DFT results

| crystal | space group | method | result |
|---|---|---|---|
| monoclinic CrK$_{2}$S$_{3}$ | C2/c | HSE06 | theoretical direct band gap 1.17 eV |
| FeON | I4/mmm | r2SCAN | theoretical direct band gap 0.35 eV |
| K2Se5S4 | P1 | HSE06 | theoretical direct band gap 1.89 eV; theoretical band-gap energy (incl. SOC) 1.74 eV |
| monoclinic Sr$_{2}$Mn$_{3}$H$_{2}$P$_{4}$O$_{16}$ | P2$_{1}$/c | HSE06 | theoretical direct band gap 5.26 eV |
| monoclinic IrNa$_{2}$Cs$_{2}$O$_{4}$ | C2/m | HSE06 | theoretical direct band gap 2.20 eV |
| monoclinic SrRaP$_{6}$ | Cm | HSE06 | theoretical direct band gap 0.65 eV; theoretical band-gap energy (incl. SOC) 0.60 eV; theoretical SOC-corrected minimum direct gap 0.66 eV |
| monoclinic EuRb$_{3}$F$_{7}$ | Cm | r2SCAN | theoretical direct band gap 0.33 eV |
| Sn(OH)Cl | C2/m | HSE06 | theoretical direct band gap 3.29 eV; theoretical band-gap energy (incl. SOC) 3.23 eV; theoretical SOC-corrected minimum direct gap 3.26 eV |
| rhombohedral MgCaS$_{2}$ | R$\bar{3}$m | HSE06 | theoretical direct band gap 4.69 eV; theoretical band-gap energy (incl. SOC) 3.79 eV |
| CoFe(PO4)2 | P1 | r²SCAN+U | theoretical direct band gap 0.52 eV |
| Ba3Al(BO3)3 | R-3 | HSE06 | theoretical direct band gap 6.48 eV; theoretical band-gap energy (incl. SOC) 6.32 eV |
| tetragonal Zr$_{3}$SiO$_{8}$ | I$\bar{4}$2m | HSE06 | theoretical direct band gap 5.86 eV; theoretical band-gap energy (incl. SOC) 5.66 eV |